DFT results

formula & case & functional & remark & shortest Cu-O bond distance [angstrom] & longest Cu-O bond distance [angstrom] & Cu–Cl bond length to the adsorbate [angstrom] \\
\hline
bare Cu2O(111) & surface Cu atom (bonded to 2 O, and to Cl of the adsorbate; 0.5 Å below the adsorbate-free surface's top heavy atom) beside reacted Si2Cl6 (split into Cl4Si2 (on Cu and O) and 2 × Cl (on Cu)), coverage 0.81 per nm² & r²SCAN+rVV10 & another termination may be more stable; the surface is metastable, as it has a lower form; other products may be lower & 1.89 & 1.90 & 2.55 \\